Within HSE06 ΔSCF on r²SCAN geometries, an O atom (neighbours Zn at 1.90 Å (which has 3 O), Zn at 1.90 Å (4 O), In at 2.06 Å (6 O); 3.2 Å from the defect) at an O vacancy with one H 3.2 Å away (charge -1; as H on metal; the missing O was bonded to 1 In, 1 Ga and 1 Zn; the metals nearest to the vacant site are In at 1.7 Å, In at 2.0 Å, In at 2.3 Å, Zn at 2.3 Å and Zn at 3.7 Å) in amorphous phase of In-Ga-Zn-O with 5:1:6 cation stoichiometry (remark: not checked against measurements; a learned potential made the glass; the structure isn't a minimum in HSE06; metals trap two of the electrons, and in HSE06 such forms are almost never as stable as charge +1; without the cell's charged background, about 0.2 eV higher per unit of positive charge) is found to have a core-electron binding energy shift ΔCEBE of O 1s from the O mean in the defect-free film of -0.39 eV.
the reaction Ru(acac)3* → Ru(CH3C(O)CHC(CH2)O)(acac)2* + H* on Ru(10-15) precovered with 10.6 B per nm² (1.69 nm² cell, acac: acetylacetonate) was studied in optB88-vdW//rev-vdW-DF2 (remark: the same calculation in rev-vdW-DF2 missed its lab check on clean surfaces' barriers; the surface itself rearranges; the program warned about an electronic state; the search may have missed a lower arrangement of the layer), where its intrinsic activation energy of the surface step, from the adsorbed reactant equals 0.48 eV.
The (Cl(S) + Na(Zn)) complex in zinc-blende ZnS (space group F-43m) (charge 0, atom: S with 3 Zn at 2.28 Å and 1 Na at 2.56 Å, 2.6 Å from the defect) was studied in r²SCAN ΔSCF (remark: such values missed their lab check, which had only other elements), where its ΔBE(S 2p) vs. defect-free bulk equals -0.64 eV, its initial-state component of the sulfur 2p XPS chemical shift, referenced to the defect-free host equals -0.77 eV and its core-hole screening component of the sulfur 2p XPS chemical shift vs. the defect-free crystal equals 0.13 eV.
the reaction CH3CH2OH* → CH3CHOH* + H* on Mo(110) precovered with 4.5 N(CH3)2 per nm² (1.12 nm² cell) was studied in RPBE//rev-vdW-DF2 (remark: the layer rearranges into a higher form than its reference, and a lower one may exist), where its Ea of the reverse step, with the products adsorbed apart as the reference equals 0.61 eV and its saddle-point energy with respect to the gaseous reactant equals 1.78 eV.
Random substitution of aluminum by nickel in Ni5Al3 (space group Cmmm) (6.2 defects per 100 total sites or 17% of Al sites, initial moments parallel, no phonons, isotropic average, spin-up and spin-down conductivities summed) was studied in r²SCAN + Kubo-Greenwood on PBEsol geometries (remark: the extrapolation to zero broadening is over 20% unsure; spin mixing could raise it; this functional tends to overestimate metals' moments), where its residual electrical resistivity equals 62.2 micro-ohm cm and its specific residual resistivity of the defects ρ0/c equals 10 μΩ cm per % of sites.
A surface Ge atom (bonded to 3 Ge, and to Ti of the adsorbate; 0.3 Å below the adsorbate-free surface's top heavy atom) beside the adsorbed product of the step Ti(NMe2)4 → Ti(NMe2)3* + NMe2* on bare Ge(100), with buckled dimers (p(2×2)) (coverage 0.78 per nm²) was studied in PBEsol ΔSCF on r²SCAN+rVV10 geometries (remark: its lab check passed, but had no case like this; a 3p hole stands in for the 3d one; the product may have lower forms), where its Ge 3d5/2 core ionization energy (relative to the vacuum level of the surface with no adsorbate, calibrated using one experimental peak) equals 33.54 eV and its germanium 3d5/2 core-electron binding energy shift (ΔCEBE) from the same level in the substrate equals -0.29 eV.
Within rev-vdW-DF2//r²SCAN+rVV10, the removal of one surface atom as CBr2(g) on diamond(100)-(2×1), with one H on each dimer atom, after replacing 15.8 H per nm² by Br (surface unit cell of 1.01 nm²) (remark: not checked against measurements; a rebuilt layer, which a real surface needn't reach; an upper bound; its electronic state is in doubt) is found to have a lowest-energy removal cost among the sites examined, any ligands taken off the surface of 5.34 eV.
Within HSE06 on r²SCAN+rVV10 geometries, ZrO2 + 6.25 at.% Mg + 6.25 at.% W (cation basis), orthorhombic Pbca, antipolar (zero stress, one Zr28Mg2W2O64 special quasirandom structure (SQS)) (remark: not checked against measurements) is found to have an energy relative to the polar orthorhombic Pca2_1 phase of 0.5 meV per formula unit.
The (0001) surface of HfSe2 (space group P-3m1) (1T polytype, 18.6 Å slab, relaxed in the 1×1 cell, cut between atomic planes 3.10 Å apart, with Se outermost on both sides, for the Hf atom 1.56 Å below the outermost atom) was studied in r²SCAN+rVV10, where its vertical shift from the bulk lattice site (positive towards the vacuum) equals 0.00 Å, its lateral displacement relative to the bulk-terminated position equals 0.00 Å, its Bader charge equals 2.03 e and its shortest Hf-Se interatomic distance equals 2.667 Å.
Si2H6 on Rh(111) precovered with C5HF6O2 (hfac) at 1.3 per nm² (1.57 nm² cell, hfac: hexafluoroacetylacetonate) was studied in rev-vdW-DF2 (remark: it may split as it lands), where its internal Si-H bond length of the adsorbate equals 1.49 Å and its r(Si–Si) within the adsorbate equals 2.35 Å.
Within a mean-field microkinetic model on r²SCAN+rVV10//rev-vdW-DF2 (worse than guessing on published processes), thermal ALD of RhAl on Al/Rh-terminated RhAl(110) from [RhCl(PF3)2]2, then Al(CH3CH(CH2)CH3)3 (doses: 10 Pa for 2 s then 100 Pa for 10 s, with 5 s purges) (remark: this model missed its lab check; growth from the precursor alone may be false; saturation is unsure, as dense layers rebuild the surface; unlimited, CVD-like growth from an endless supply of gas, off the film's composition, with solid Rh2P favoured; the amount may depend on the film's assumed reach; the co-reactant alone keeps depositing its own metal; not yet steady) is found to have a net Al atom uptake per ALD cycle at 400 °C of 120 atoms/nm² and a net Rh atom uptake per ALD cycle at 400 °C of 46 atoms/nm².
A Cl atom (in Cl3Si; bonded to Si, and to W of the surface; one of 2 alike) of the adsorbed product of the step SiCl4 → SiCl3* + Cl* on clean W(110) (coverage 0.88 × 10¹⁴ cm⁻²) was studied in r²SCAN ΔSCF on r²SCAN+rVV10 geometries (remark: its lab check passed, but had no case like this; the product may have lower forms), where its Cl 2p3/2 BE (vs. EF, one-point calibration to experiment) equals 199.28 eV.
Within PBEsol (partly with r²SCAN force constants) + T-matrix, the Be(Si) defect in 3C-SiC (space group F-43m) (charge state -1, 1 unpaired electron) (remark: not checked against measurements; the defect's scattering is probably a little low; a charged defect's resonance can depend on the cell's size; leaves out scattering by the defect's spin or reorientation; from a small supercell, whose images affect the defect strongly; sensitive to a small gap between the defect's levels) is found to have a frequency of the lowest phonon-scattering resonance, sharp or broad, determined from scattering phase shifts of 12 THz.
Within rev-vdW-DF2 on r²SCAN+rVV10 geometries, the reaction Si-O + NH3 → Si-NH2 + H-O of one molecule with one Si-O bond in SiOₓ (amorphous, x = 1.5, cell formula Si44O66) (one selected typical bond of 1.62 Å, first shell of 3 O and 1 Si around the attacked Si and 2 Si around the departing O, whose bond angle is 150°) (remark: not checked against measurements; the glass is a bond-switching model) is found to have a pre-reaction complex (PRC) formation energy from the free gas molecule and the empty glass host of -0.45 eV.
Within r²SCAN on PBEsol geometries, amorphous-phase Ta48Si12C40 (quenched from the melt) (remark: some light atoms bonded to each other; a learned potential made the glass) is found to have a DOS at EF of 0.32 states/(eV atom).
interstitial H in amorphous In2O3 (in cells of 150 atoms) (independent structural model 3 with 150 atoms) was studied in DD-PBE0 + transition-state theory with r²SCAN prefactors (remark: a learned potential made the glass; the activation energy is too high, to judge by measurements on In-Ga-Zn oxides), where its activation energy of the defect's diffusivity at charge +1, 100 to 400 °C equals 1.10 eV and its log10 D0 (cm²/s), q = +1, 100–400 °C equals -2.7.
Within r²SCAN molecular dynamics, the recoil ejection of H from the surface of initially bare Si(100), with buckled dimers (p(2×2)), then modified (added HCl: 0.8 per nm²) (kick along the outward normal to the H atom, which has 1 H-Si bond to the surface and lies 0.49 Å below the highest atom, 1.18 nm² cell at 0 K) (remark: this method missed its lab check on differences between elements' cohesive energies; from the kinematics of one elastic head-on hit from behind, so not a sputtering threshold) is found to have a minimum He ion energy needed to transfer the threshold recoil energy of 5.58 eV, a minimum Ne ion energy needed to transfer the threshold recoil energy of 19.8 eV, a minimum Ar ion energy needed to transfer the threshold recoil energy of 37.4 eV, a minimum Kr ion energy needed to transfer the threshold recoil energy of 76.4 eV, a minimum Xe ion energy needed to transfer the threshold recoil energy of 119 eV and a threshold incident electron energy Eth for knock-on ejection of 1.65 keV.
gaseous VPhCl3 (name: trichloro(phenyl)vanadium) was studied in G0W0@ωB97X-D3(BJ)//ωB97X-D3(BJ) (remark: not checked against measurements), where its ionization energy of occupied level 13, counted from the highest, degenerate levels grouped equals 13.5 eV, its ionization energy of occupied level 14, counted from the highest, degenerate levels grouped equals 13.5 eV, its ionization energy of occupied level 15, counted from the highest, degenerate levels grouped equals 14.1 eV, its ionization energy of occupied level 16, counted from the highest, degenerate levels grouped equals 15.0 eV, its ionization energy of occupied level 17, counted from the highest, degenerate levels grouped equals 15.6 eV and its ionization energy of occupied level 18, counted from the highest, degenerate levels grouped equals 15.8 eV.
The reaction O-Mn(C5H5)* + H2O + H2O → O-Mn(OH)* + CpH + H2O (co-reactant's ligand exchange; following O-H* + MnCp2 → O-Mn(C5H5)* + CpH; the grafted Mn is bonded to one O and one OH of the surface) on α-cristobalite SiO2(101) with 4.9 single silanols per nm² (1.63 nm² cell) was studied in RPBE//r²SCAN+rVV10 (remark: not checked against measurements; the reference surface isn't in its lowest form; the reference surface relaxed to a lower form), where its pre-reaction co-adsorption energy of both molecules, negative for binding equals -0.77 eV.
The (S(N) + Sc(Al)) complex in wurtzite AlN (space group P63mc) (lowest-energy configuration for each charge state) was studied in r2SCAN (remark: not checked against measurements), where its relaxation volume in charge state 0 equals 20.0 Å3, its dE_f/dε for biaxial strain in the (001) plane, tension positive, q = 0 equals -446 meV/%, its lowest slope of formation energy vs. tensile strain among defect orientations, uniaxial stress along [100], charge 0 equals -177 meV/% and its strain derivative of the defect formation energy for uniaxial stress along [100] (tensile strain positive), charge state 0, maximum over defect orientations equals -151 meV/%.
Within LAK with a full core hole on r²SCAN geometries, an O atom (neighbours Zn at 1.92 Å (which has 3 O), Zn at 1.96 Å (4 O), Zn at 2.03 Å (3 O), In at 2.35 Å (5 O); 2.66 Å from the defect) at an O vacancy (charge 0; the missing O was bonded to 1 Ga and 3 Zn; nearest metals Zn at 1.4 Å, Ga at 1.6 Å, Zn at 2.4 Å, Zn at 2.6 Å and Zn at 3.3 Å) in amorphous phase of In-Ga-Zn-O with 1:3:6 cation stoichiometry (remark: such values missed their lab check; a learned potential made the glass; includes a lasting rearrangement of the glass) is found to have an O K-edge XAS onset shift vs. the same atom in the defect-free structure of -0.27 eV and a change in oxygen K-edge X-ray absorption centroid energy from that of the same atom without the defect of -0.07 eV.
An O atom (bonded to 1 In and 2 Ga; 3.76 Å from the defect) at interstitial H (charge +1; as a hydroxyl; nearest metals Ga at 2.4 Å, Ga at 2.7 Å, In at 2.8 Å, In at 2.8 Å and In at 2.8 Å) in amorphous indium-gallium oxide (1:1 In:Ga) was studied in r2SCAN (remark: not checked against measurements; a learned potential made the glass; without the cell's charged background, about 0.2 eV higher per unit of positive charge; with the core hole its sign may differ), where its O 1s XPS binding energy shift (initial-state approximation) referenced to the mean of all O sites in the defect-free film equals -0.22 eV and its O 1s binding energy shift in the initial-state approximation, relative to the same atom without the defect equals 0.04 eV.
An O atom (bonded to 1 In, 1 Ga and 1 Zn; 3.34 Å from the defect) at an O vacancy with one H 3.0 Å away (charge -1; as H on metal; the missing O was bonded to 1 In and 2 Zn; the metals nearest to the vacant site are In at 1.5 Å, Zn at 1.7 Å, Zn at 2.6 Å, Ga at 3.1 Å and Zn at 3.1 Å) in amorphous phase of In-Ga-Zn-O with 1:1:4 cation stoichiometry was studied in LAK on r²SCAN geometries (remark: such values missed their lab check; a learned potential made the glass; metals trap two of the electrons, and in HSE06 such forms are almost never as stable as charge +1), where its C_Q(¹⁷O) equals 4.40 MHz.
Within HSE06 on r²SCAN geometries, an O atom (bonded to 2 Ga and 2 Zn at 1.86 to 2.24 Å) in amorphous gallium-zinc oxide (1:2 Ga:Zn) (quenched structure 4, no defects) (remark: such values missed their lab check; a learned potential made the glass) is found to have a C_Q(¹⁷O) of -3.73 MHz.